{"formula": "BaSr3CaO5", "sg": "Cm", "xc": "DFT-r2SCAN", "remark": "doubtful: the cell and its end members may not have kept one structure", "energy of mixing from Sr4CaO5 and Ba4CaO5 in the I4/m structure [meV/atom]": 19.36}
{"formula": "ordered Ba0.6Sr0.2Ca0.2O", "sg": "Cm", "xc": "DFT-r2SCAN", "remark": "doubtful: the cell and its end members may not have kept one structure", "energy of mixing from Sr4CaO5 and Ba4CaO5 in the I4/m structure [meV/atom]": 15.76}
{"formula": "ordered Ba0.4Sr0.4Ca0.2O", "sg": "Cm", "xc": "SevenNet-l3i5 (machine-learned potential)", "remark": "doubtful: the cell and its end members may not have kept one structure", "energy of mixing from Sr4CaO5 and Ba4CaO5 in the I4/m structure [meV/atom]": 26.52}